compound & case & method & remark & result \\
\hline
a-Ta$_{2}$O$_{5}$ functionalized with OH at 4.7 groups/nm² & S atom (bonded to H and C, and to Ta of the surface) of intact adsorbed EtSH, coverage 0.79 × 10¹⁴ cm⁻² & HSE06 ΔSCF on r2SCAN+rVV10 geometries & not checked against measurements; one small patch, and a learned potential made the glass; the surface is metastable, as it has a lower form & shift in sulfur 2p3/2 binding energy from that of sulfur bonded to hydrogen and carbon in ethanethiol vapour -0.62 eV \\
adsorbate-free cubic-phase TaN(100) with structural distortion & S atom (bonded to H and C, and to Ta of the surface) of intact adsorbed MeSH, coverage 0.65 × 10¹⁴ cm⁻² & RPBE ΔSCF on r2SCAN+rVV10 geometries & not checked against measurements; the thin slab distorts; the surface is metastable, as it has a lower form; the slab is probably too thin, so it may be 0.4 eV off & core-level S 2p3/2 binding-energy shift (relative to S bonded to H and C in gaseous MeSH, after adding the adsorbate-free surface's work function) -1.95 eV \\